Relaxed structures from a DFT study of Re on C's site in SiC (P63mc); 4H polytype, quasi-cubic (k) C site, Re relaxed off the site

They can include metastable forms, forms that only their symmetry keeps from distorting, and reference structures, such as a clean host or a free molecule. Many lattices were held, and may come from another functional.

A supercell with the defect (35 C, 1 Re and 36 Si atoms, charge +3), relaxed in r2SCAN:
72
Lattice="9.228 0 0 4.614 7.9917 0 0 0 10.0714" pbc="T T T"
Si 4.612 2.666 0.011
Si 10.753 2.696 0.023
Si 6.158 5.337 0.008
Si 12.27 5.324 0.024
Si 7.686 7.982 0.009
Re 8.653 0.333 1.198
C 6.268 0.015 1.841
C 7.735 2.561 1.841
C 3.092 0.009 1.882
C 4.65 2.643 1.891
C 1.6 2.695 1.908
C 3.08 5.26 1.909
C 6.152 5.309 1.881
C 9.249 5.316 1.875
Si 3.117 1.78 2.53
Si 6.166 1.77 2.537
Si 4.631 4.403 2.53
Si 7.718 4.448 2.509
Si 10.779 4.433 2.541
Si 6.097 7.136 2.476
Si 9.236 7.075 2.509
Si 9.358 1.916 2.68
Si 12.248 6.923 2.681
C 3.086 1.78 4.416
C 6.167 1.769 4.416
C 4.617 4.431 4.416
C 7.695 4.439 4.387
C 10.765 4.442 4.422
C 6.134 7.115 4.4
C 9.233 7.103 4.387
C 9.246 1.796 4.508
C 12.296 7.08 4.508
Si 3.079 0.004 5.001
Si 6.128 0.001 5.039
Si 4.622 2.66 5.041
Si 7.679 2.686 5.038
Si 6.151 5.325 5.002
Si 9.229 5.328 5.029
Si 4.622 7.988 5.04
Si 1.576 2.686 5.063
Si 3.077 5.285 5.062
C 4.613 2.665 6.929
C 7.684 2.694 6.912
C 10.778 2.697 6.932
C 6.164 5.322 6.9
C 9.219 5.334 6.913
C 12.282 5.303 6.932
C 7.702 7.986 6.899
C 10.738 7.983 6.913
C 0.002 0 7.049
Si 1.643 0.96 7.489
Si 7.584 0.95 7.468
Si 4.604 6.09 7.49
Si 4.604 0.897 7.552
Si 3.087 3.547 7.587
Si 6.14 3.557 7.552
Si 9.229 3.571 7.55
Si 7.69 6.217 7.55
Si 10.751 6.207 7.55
Si 4.633 7.982 9.051
C 4.586 0.893 9.441
C 7.619 0.931 9.367
C 6.134 3.574 9.441
C 9.228 3.564 9.438
C 7.677 6.224 9.442
C 10.755 6.211 9.438
C 1.544 0.922 9.454
C 3.072 3.555 9.473
C 4.587 6.196 9.454
Si 7.681 2.72 10.016
Si 10.714 7.973 10.015
Si 9.218 5.334 10.061

A supercell with the defect (127 C, 1 Re and 128 Si atoms, charge +3), relaxed in r2SCAN:
256
Lattice="12.304 0 0 6.152 10.6556 0 0 0 20.1428" pbc="T T T"
Si 4.616 2.664 0.005
Si 7.684 2.665 -0.001
Si 13.836 2.706 0.016
Si 3.075 5.327 0.004
Si 6.152 5.323 0.005
Si 7.698 7.988 0.012
Si 10.761 7.993 -0.001
Si 16.879 7.973 0.014
Si 9.233 10.648 0.013
Re 11.718 0.343 1.212
C 9.342 0.019 1.831
C 10.807 2.559 1.832
C 3.065 0.018 1.884
C 1.603 2.725 1.901
C 4.64 2.659 1.888
C 7.713 2.651 1.886
C 3.094 5.318 1.887
C 6.17 5.308 1.889
C 9.247 5.303 1.881
C 12.321 5.327 1.884
C 4.596 7.906 1.901
C 7.67 7.993 1.883
C 10.761 7.994 1.883
C 13.852 7.978 1.884
C 12.335 10.652 1.883
Si 3.113 1.79 2.536
Si 6.172 1.773 2.528
Si 9.234 1.774 2.543
Si 4.632 4.431 2.532
Si 7.704 4.426 2.528
Si 10.804 4.448 2.524
Si 13.876 4.479 2.544
Si 6.16 7.067 2.536
Si 9.231 7.108 2.528
Si 12.297 7.109 2.528
Si 15.366 7.058 2.543
Si 13.854 9.734 2.525
Si 7.623 9.812 2.484
Si 10.767 9.765 2.528
Si 12.44 1.936 2.679
Si 16.847 9.572 2.68
C 3.086 1.783 4.421
C 6.164 1.775 4.414
C 9.247 1.768 4.419
C 4.623 4.438 4.418
C 7.7 4.434 4.413
C 10.775 4.433 4.402
C 13.853 4.448 4.427
C 6.154 7.096 4.421
C 9.228 7.107 4.409
C 12.306 7.106 4.413
C 15.382 7.095 4.426
C 7.671 9.782 4.389
C 10.765 9.771 4.41
C 13.855 9.768 4.403
C 12.325 1.805 4.49
C 16.907 9.739 4.491
Si 3.072 0.003 5.036
Si 6.152 0.002 5.04
Si 9.228 5.329 5.04
Si 12.312 5.331 5.05
Si 7.687 7.996 5.036
Si 10.765 7.994 5.044
Si 13.845 7.986 5.049
Si 9.218 0 5.075
Si 1.574 2.685 5.09
Si 4.627 2.664 5.051
Si 7.696 2.662 5.05
Si 10.763 2.675 5.074
Si 3.089 5.322 5.06
Si 6.16 5.319 5.051
Si 4.616 7.952 5.091
Si 6.158 10.654 5.065
C 9.226 0 6.941
C 12.303 0.001 6.937
C 4.62 2.662 6.93
C 7.695 2.661 6.929
C 10.766 2.667 6.941
C 3.082 5.325 6.937
C 6.157 5.324 6.93
C 9.232 5.327 6.921
C 12.305 5.328 6.927
C 7.69 7.996 6.919
C 10.766 7.992 6.923
C 13.843 7.992 6.927
C 9.225 10.654 6.919
C 12.307 10.653 6.921
C 1.549 2.669 6.952
C 4.616 7.98 6.953
Si 1.541 0.886 7.568
Si 4.613 0.885 7.556
Si 7.686 0.887 7.567
Si 10.764 0.888 7.571
Si 6.156 3.549 7.563
Si 3.086 3.552 7.576
Si 9.226 3.555 7.567
Si 12.307 3.555 7.57
Si 4.619 6.206 7.576
Si 7.692 6.217 7.556
Si 10.766 6.217 7.558
Si 13.844 6.214 7.562
Si 6.155 8.876 7.568
Si 9.227 8.879 7.556
Si 12.302 8.878 7.558
Si 15.378 8.875 7.57
C 4.611 0.885 9.448
C 7.689 6.216 9.448
C 10.764 6.215 9.447
C 9.225 8.879 9.448
C 12.302 8.878 9.447
C 1.536 0.886 9.456
C 7.687 0.886 9.455
C 10.764 0.887 9.458
C 3.077 3.55 9.461
C 6.152 3.549 9.452
C 9.226 3.551 9.455
C 12.303 3.551 9.456
C 4.614 6.212 9.461
C 13.841 6.214 9.45
C 6.151 8.878 9.456
C 15.378 8.877 9.456
Si -0.001 -0.001 10.074
Si 1.537 2.663 10.075
Si 4.616 2.661 10.073
Si 7.689 2.663 10.074
Si 10.765 2.665 10.075
Si 3.076 5.327 10.076
Si 6.154 5.325 10.073
Si 9.227 5.329 10.07
Si 12.303 5.33 10.07
Si 4.613 7.99 10.075
Si 7.691 7.992 10.072
Si 10.764 7.991 10.067
Si 13.839 7.99 10.07
Si 9.227 10.653 10.072
Si 12.301 10.654 10.07
Si 15.378 10.654 10.075
C 3.073 0 11.964
C 6.149 0.001 11.958
C 9.227 -0.001 11.966
C 12.303 0 11.967
C 4.614 2.664 11.961
C 7.688 2.665 11.961
C 10.766 2.665 11.966
C 13.839 2.664 11.967
C 6.152 5.327 11.961
C 9.226 5.329 11.958
C 12.302 5.331 11.957
C 15.379 5.328 11.961
C 7.689 7.993 11.964
C 10.764 7.993 11.956
C 13.839 7.992 11.957
C 16.916 7.993 11.967
Si 3.078 1.779 12.581
Si 6.151 1.777 12.583
Si 9.225 1.779 12.58
Si 12.303 1.776 12.583
Si 4.614 4.441 12.584
Si 7.69 4.441 12.583
Si 10.765 4.446 12.578
Si 13.84 4.446 12.58
Si 6.152 7.101 12.581
Si 9.23 7.105 12.579
Si 12.301 7.106 12.58
Si 15.375 7.104 12.58
Si 7.689 9.769 12.583
Si 10.766 9.767 12.58
Si 13.837 9.767 12.578
Si 16.919 9.769 12.583
C 3.077 1.781 14.481
C 6.151 1.778 14.481
C 9.226 1.78 14.479
C 12.304 1.776 14.502
C 4.613 4.443 14.483
C 7.69 4.444 14.481
C 13.839 4.449 14.477
C 10.766 4.45 14.474
C 6.151 7.104 14.481
C 9.23 7.107 14.478
C 12.3 7.109 14.479
C 15.373 7.105 14.476
C 7.689 9.771 14.501
C 10.766 9.769 14.479
C 13.836 9.767 14.475
C 16.92 9.771 14.502
Si 0.002 0 15.074
Si 3.087 0.005 15.083
Si 6.148 0.003 15.092
Si 9.21 0.002 15.074
Si 4.616 2.668 15.098
Si 7.684 2.669 15.092
Si 10.757 2.681 15.074
Si 13.849 2.68 15.077
Si 6.151 5.325 15.097
Si 9.225 5.331 15.092
Si 12.301 5.337 15.092
Si 15.379 5.329 15.094
Si 7.693 7.981 15.081
Si 10.765 7.994 15.096
Si 13.835 7.992 15.092
Si 16.909 7.978 15.076
C 3.093 -0.001 16.985
C 4.612 2.666 16.994
C 7.685 2.667 16.987
C 10.759 2.694 16.97
C 13.846 2.698 16.974
C 6.149 5.327 16.994
C 9.227 5.334 16.986
C 12.3 5.338 16.986
C 15.375 5.331 16.99
C 7.701 7.976 16.983
C 10.76 7.996 16.991
C 13.833 7.991 16.986
C 16.891 7.97 16.972
C 15.352 10.648 16.97
C 12.298 10.654 16.987
C 6.155 10.654 17.122
Si 10.661 0.949 17.527
Si 6.137 8.748 17.549
Si 4.628 0.895 17.623
Si 7.663 0.895 17.607
Si 1.639 0.965 17.55
Si 3.089 3.569 17.623
Si 6.148 3.552 17.622
Si 9.207 3.57 17.607
Si 12.303 3.576 17.606
Si 4.605 6.194 17.623
Si 7.69 6.197 17.623
Si 10.762 6.221 17.618
Si 13.838 6.218 17.618
Si 9.232 8.876 17.623
Si 12.297 8.879 17.618
Si 15.36 8.867 17.606
Si 6.17 10.639 19.134
C 10.692 0.926 19.431
C 1.544 0.925 19.52
C 4.601 0.887 19.518
C 7.666 0.89 19.504
C 6.15 3.55 19.518
C 3.074 3.552 19.52
C 9.212 3.566 19.504
C 12.304 3.566 19.504
C 4.611 6.212 19.52
C 7.684 6.222 19.518
C 10.761 6.22 19.515
C 13.842 6.213 19.515
C 6.122 8.845 19.511
C 9.213 8.886 19.517
C 12.295 8.878 19.516
C 15.367 8.868 19.504
Si 10.756 2.721 20.08
Si 9.226 5.338 20.139
Si 12.304 5.346 20.138
Si 13.826 7.981 20.138
Si 15.325 10.634 20.08
Si 12.292 10.65 20.139

A supercell with the defect (35 C, 1 Re and 36 Si atoms, charge +3), relaxed in HSE06 with r2SCAN's correction to the forces for the k-mesh:
72
Lattice="9.2062 0 0 4.6031 7.9728 0 0 0 10.0483" pbc="T T T"
Si 4.595 2.658 0.013
Si 10.72 2.688 0.029
Si 6.136 5.326 0.012
Si 12.234 5.313 0.029
Si 7.658 7.961 0.013
Re 8.634 0.331 1.179
C 6.265 0.013 1.835
C 7.724 2.543 1.836
C 3.085 0.007 1.882
C 4.641 2.635 1.888
C 1.596 2.686 1.908
C 3.075 5.249 1.909
C 6.139 5.296 1.88
C 9.229 5.301 1.871
Si 3.114 1.777 2.526
Si 6.157 1.765 2.531
Si 4.624 4.393 2.526
Si 7.705 4.432 2.501
Si 10.757 4.423 2.538
Si 6.084 7.12 2.472
Si 9.224 7.06 2.502
Si 9.34 1.902 2.676
Si 12.233 6.912 2.676
C 3.084 1.781 4.408
C 6.158 1.77 4.406
C 4.611 4.426 4.408
C 7.683 4.434 4.375
C 10.744 4.437 4.414
C 6.125 7.104 4.392
C 9.218 7.091 4.377
C 9.23 1.794 4.501
C 12.276 7.07 4.501
Si 0.011 -0.001 5.036
Si 3.074 0.007 4.99
Si 6.116 0.004 5.027
Si 4.614 2.657 5.031
Si 7.663 2.684 5.026
Si 6.14 5.315 4.991
Si 9.208 5.319 5.017
Si 1.575 2.683 5.053
Si 3.072 5.276 5.052
C 4.601 2.659 6.915
C 7.665 2.691 6.896
C 10.751 2.692 6.92
C 6.148 5.31 6.887
C 9.195 5.322 6.898
C 12.251 5.29 6.919
C 7.682 7.966 6.886
C 10.709 7.963 6.897
C 0 0.001 7.035
Si 7.557 0.95 7.448
Si 4.588 0.893 7.537
Si 1.638 0.958 7.476
Si 6.121 3.548 7.537
Si 9.203 3.561 7.535
Si 4.589 6.071 7.477
Si 7.668 6.2 7.537
Si 10.721 6.19 7.535
Si 3.076 3.536 7.574
Si 4.609 7.966 9.011
C 7.592 0.924 9.343
C 1.518 0.911 9.447
C 4.563 0.887 9.422
C 6.109 3.563 9.421
C 9.197 3.552 9.418
C 4.564 6.188 9.445
C 7.649 6.205 9.423
C 10.721 6.192 9.418
C 3.055 3.543 9.455
Si 7.657 2.711 9.993
Si 9.19 5.32 10.039
Si 10.683 7.953 9.992

A supercell with the defect (35 C, 1 Re and 36 Si atoms, charge +3), relaxed in PBEsol with r2SCAN's correction to the forces for the k-mesh:
72
Lattice="9.2371 0 0 4.6185 7.9995 0 0 0 10.0796" pbc="T T T"
Si 4.61 2.667 0.014
Si 10.755 2.698 0.031
Si 6.158 5.342 0.013
Si 12.274 5.33 0.031
Si 7.685 7.987 0.014
Re 8.655 0.337 1.178
C 6.287 0.013 1.842
C 7.751 2.548 1.843
C 3.096 0.007 1.888
C 4.658 2.643 1.895
C 1.606 2.698 1.914
C 3.086 5.263 1.915
C 6.16 5.313 1.886
C 9.26 5.319 1.877
Si 3.125 1.783 2.534
Si 6.178 1.77 2.542
Si 4.64 4.407 2.534
Si 7.731 4.447 2.508
Si 10.792 4.44 2.548
Si 9.255 7.085 2.509
Si 6.092 7.152 2.468
Si 9.376 1.908 2.685
Si 12.277 6.934 2.685
C 3.095 1.789 4.422
C 6.178 1.777 4.423
C 4.627 4.441 4.422
C 7.708 4.449 4.389
C 10.78 4.453 4.429
C 6.144 7.129 4.398
C 9.248 7.116 4.39
C 9.261 1.802 4.518
C 12.316 7.094 4.518
Si 3.082 0.007 5.002
Si 6.136 0.004 5.044
Si 4.63 2.666 5.047
Si 7.688 2.693 5.043
Si 6.159 5.336 5.003
Si 9.239 5.338 5.033
Si 0.011 0 5.052
Si 1.581 2.693 5.069
Si 3.082 5.294 5.067
C 4.616 2.668 6.937
C 7.691 2.701 6.919
C 10.787 2.703 6.942
C 6.171 5.327 6.906
C 9.226 5.34 6.919
C 12.291 5.307 6.941
C 7.71 7.991 6.905
C 10.744 7.989 6.92
C 0.002 -0.001 7.054
Si 1.643 0.96 7.496
Si 7.584 0.951 7.471
Si 4.605 6.091 7.496
Si 4.604 0.896 7.561
Si 3.088 3.548 7.601
Si 6.142 3.559 7.561
Si 9.234 3.574 7.56
Si 7.694 6.22 7.56
Si 10.756 6.211 7.559
Si 4.628 7.989 9.045
C 7.615 0.927 9.375
C 9.228 3.564 9.448
C 10.756 6.211 9.448
C 1.528 0.917 9.477
C 4.578 0.89 9.451
C 3.065 3.555 9.487
C 6.129 3.574 9.45
C 4.58 6.203 9.474
C 7.675 6.225 9.452
Si 7.684 2.72 10.025
Si 10.718 7.978 10.024
Si 9.22 5.338 10.07
